First-principles data

| compound | space group | system | method | remark | result |
|---|---|---|---|---|---|
| amorphous In-Zn oxide (In:Zn = 5:1) | - | O atom (neighbours In at 2.08 Å (which has 6 O), In at 2.09 Å (5 O), In at 2.17 Å (5 O); 2.35 Å from the defect) at interstitial H (charge -1; as H on metal; nearest metals Zn at 1.7 Å, In at 1.9 Å, In at 2.3 Å, In at 3.1 Å and In at 3.4 Å) | LAK on r2SCAN geometries | such values missed their lab check; a learned potential made the glass; usually not the lowest form at this charge; the sign means little, as η is near 1 | ¹⁷O C_Q -2.57 MHz; quadrupolar asymmetry 0.84 |
| hafnium oxide (HfO2) | Pca21, orthorhombic | defect pair of a Zr-on-Hf substitution and a native O interstitial (Zr_Hf–O_i), charge +1, spin 1/2, about C1 symmetry, nucleus: O with 1 O at 1.31 Å, 1 Zr at 2.16 Å and 2 Hf at 2.19 to 2.84 Å, part of the defect, 1.31 Å from the atom with the most spin | HSE06 | this charge is never the stable one; the electron may be partly the host's own | ¹⁷O isotropic hyperfine coupling constant -31.8 MHz; ¹⁷O anisotropic hfi parameter (A∥ − a)/2 -65.4 MHz; electric quadrupole interaction constant eQV_zz/h of O-17 -14.4 MHz; η_EFG 0.66; site spin magnetisation (Voronoi-cell integration) 0.357 electrons; s-orbital spin population in the atom's PAW sphere 0.006 electrons |
| Nb-substituted R3m InGaZnO4 (In-site fraction 6.25%, dopant density 7.7×10²⁰ cm⁻³) | - | Ga and Zn on distinct layers, neutral supercell dopants, host r2SCAN lattice constants, 3m site symmetry, SOC neglected | TASK on r2SCAN geometries | not checked against measurements; another form is close in energy, and other methods may prefer it; dopant states pin the Fermi level, so the carrier count is an estimate | centre energy of the second-lowest minority-spin Nb d band in the conduction band relative to Ev 5.12 eV; minimum of the second-lowest minority-spin Nb d-derived conduction-band level relative to the valence band maximum 5.01 eV; upper edge of the second-lowest minority-spin Nb d level in the conduction band relative to the VBM 5.49 eV; occupation of the second-lowest resonant Nb d level in the conduction band, spin-minority channel 0.0 %; Nb-projected weight of the second-lowest minority-spin Nb d level in the conduction band 58 % |
| RuCl2(CO)3 adsorbed on Ru(0001) precovered with 7.9 O per nm² | - | 1.02 nm² cell | optB88-vdW//rev-vdW-DF2 | the same calculation in rev-vdW-DF2 missed its lab check on clean surfaces; an adsorbed state may be short-lived; it may split as it lands | adsorption energy penalty vs. the clean surface (positive = weaker binding) 1.99 eV |
| clean 2×1-reconstructed Si0.75Ge0.25(001) surface | - | band of the rock of PH2 bonded to Si (one mode per cell) at the reacting site after the step PH3(g) → PH2* + H* (at the two atoms of one dimer (bare Si and bare Si)), slab model with a cell area of 2.4 nm² | r2SCAN+rVV10 | the product may have lower forms | ν̃_harm 692 cm-1; harmonic frequency of the deuterated isotopologue (D replacing H) 510 cm-1 |
| boron nitride (BN) | - | struck N lattice atom, hexagonal BN structure, bonded to 3 B, 192-atom cell at 0 K, at r2SCAN+rVV10's lattice, kicked about 3° off [11-20], 33° from pointing at a bonded neighbour, on a line that passes 0.1 Å from the N atom 2.5 Å ahead | r2SCAN molecular dynamics | not checked against measurements; from the kinematics of one head-on collision with a free atom | minimum xenon ion kinetic energy to reach the recoil threshold for any stable defect 89.3 eV; electron beam energy threshold for any lasting displacement damage 170 keV |
| Si(OH)3-NHSiH3 + HF reaction in water (Si–N bond breaking, silicon nitride cluster model) | - | with 2 extra explicit water molecules and 1 M etchant, via an associative route | DLPNO-CCSD(T)/CBS//B3LYP-D4 plus ωB97M-V/SMD solvation | this method missed its lab check; the change with temperature is unreliable; ωB97M-V's Si-N barriers are far below those from measured etch rates | log10 of the Eyring rate constant per bond (s⁻¹) at 80 °C and 1 M etchant 1.6 |
| uncovered Al(100) substrate | - | one impact of a neutral 25 eV Ar atom, θ = 0°, trajectory passing 1.06 Å from one outermost Al and 1.96 Å from a second outermost Al, substrate at 0 K, snapshot at the projectile's peak force | r2SCAN+rVV10 on r2SCAN geometries | not checked against measurements; one trajectory, not a mean | P.E. w.r.t. the resting slab and a non-interacting projectile 8.75 eV |
| indium phosphide (InP) | - | B-on-P substitution (B_P), 1×10^20 uncharged defects per cm³, each with 2 unpaired electrons | HSE06 (partly with r2SCAN force constants) + T-matrix and Boltzmann transport | the same calculation in r2SCAN missed its lab check; leaves out scattering by the defect's spin or reorientation; rough, as its electronic state depends on the k-points | defect contribution to the mean phonon scattering rate at 0.5 THz 10 ns⁻¹; defect contribution to the mean phonon scattering rate at 1 THz 72 ns⁻¹; defect contribution to the mean phonon scattering rate at 1.5 THz 35 ns⁻¹; defect contribution to the mean phonon scattering rate at 2 THz 46 ns⁻¹; defect contribution to the mean phonon scattering rate at 3 THz 51 ns⁻¹ |
| amorphous-phase Ga2O3 | - | reaction Ga-O + NH3 → Ga-NH2 + H-O of one molecule with one Ga-O bond, single representative site, r(Ga–O) = 1.88 Å, 4 O on the target Ga, 3 Ga on the leaving O, angles to the bond 123°/136°, before the molecule is introduced | r2SCAN+rVV10 | a learned potential made the glass | net Bader charge of the gallium atom under attack 1.94 e; partial charge (Bader) on the leaving O -1.33 e |
| aqueous-phase reaction of NH2O⁻ with SiF3-SiH3 (Si cluster model) that breaks the Si-Si bond | - | with 3 extra explicit water molecules and 1 M etchant, via an associative route | PBE0-D3(BJ)/SMD//B3LYP-D4 | this method missed its lab check | Gibbs free energy barrier at 25 °C (largest rise from the reactants or any preceding minimum) 47.9 kJ mol⁻¹; log10 of the Eyring rate constant per bond (s⁻¹) at 25 °C and 1 M etchant 4.4 |
| SnS-type monolayer of Si2SSe (Si and S above, Si and Se below) | - | polar initial guess, then relaxed | HSE06 on r2SCAN+rVV10 geometries | not checked against measurements; another form is lower than the polar one | theoretical band gap 2.0 eV |
| nickel monosilicide (NiSi) | Pnma, orthorhombic | Ga_Si–O_Ni pair with O off-center, MnP-type, 96-site supercell, pair separation 2.95 Å, lattice-site separation 2.26 Å, no common host neighbors, O coordinated by 3 Si | RPBE on rescaled r2SCAN geometries | not checked against measurements; may include binding to the vacancy beside O | E_bind (> 0 attractive, < 0 repulsive) 0.212 eV |
| HZO (HfZrO4) | Pc, monoclinic | defect pair of an Al-on-Zr substitution and a W-on-Hf substitution (Al_Zr–W_Hf), polar orthorhombic phase, Hf and Zr in alternate (001) planes, charge -3, spin 1, about C1 symmetry, nucleus: W with 6 O at 2.09 to 2.26 Å and 1 Zr at 2.77 Å, part of the defect and with the most spin | HSE06 | transition-metal guests' couplings missed their lab check; the orbital term is left out, and may be large; the isotropic part lacks core polarization; in a test radical the isotropic part was over 25% off the all-electron value | b(¹⁸³W) (hyperfine tensor with A∥ = a + 2b) 6.44 MHz |
| transition state for formation of W(SiH3)(CH3)5 and CH4 from W(CH3)6 and SiH4 by homogeneous vapor-phase silylation | - | on the singlet potential energy surface | ωB97X-D3(BJ) | - | imag. freq. (abs. value) 744 cm-1; length of the extra tungsten-hydrogen bond connecting the two reaction partners 1.79 Å; MBO(W–H) for the additional bond between reactants 1 and 2 0.33; length of the extra carbon-silicon bond connecting the two reaction partners 2.71 Å; MBO(C–Si) for the additional bond between reactants 1 and 2 0.14; Hirshfeld fragment charge (first reactant) -0.02 e |
| substitutional K on the Mo site in amorphous Mo2C | - | averaged over sites | RPBE on r2SCAN geometries | not checked against measurements; a learned potential made the glass | E_sub (vs. bulk K and bulk Mo) 5.40 eV |